First-principles data

1. oxygen vacancy with 2 incorporated fluorine atoms near the interface of amorphous HfO$_{2}$ on amorphous InGa$_{3}$Zn$_{2}$O$_{8}$, 0.7 Å into the amorphous InGa3Zn2O8 from interface 1: DFT-r2SCAN (remark: one site in one model; not checked against measurements) binding energy (positive if bound) relative to 2 free F atoms (charge 0 before and after) 9.47 eV
2. bare C54-TiSi2(001), MoCl5 adsorbed on a full inhibitor layer of acetic acid (bound by AcOH → C2H3O2* + H*; 3.2 per nm²), 1.57 nm² cell, gas at 10 Pa: transition-state theory on rev-vdW-DF2//r2SCAN+rVV10 (remark: not checked against measurements; the slab has a lower form; with estimated vibrations) log10 of the equilibrium fractional coverage by the intact molecule, ignoring reactions (400 °C) -4.4